First-principles data

At the DFT-HSE06 level, interstitial H near the interface of Al2O3 on As-terminated In0.5Ga0.5As(001) (defect 1.3 Å deep in In0.5Ga0.5As from its bottom As-terminated (001) face (interface 2, with Al2O3), +1 state bonded to 1 As, -1 state to 1 As) (remark: one site in one model; a charge may be bound only by the small cell; this method missed its lab check) shows an isotropic 75As hyperfine parameter at the most spin-polarized atom in charge state 0 of 31.6 MHz.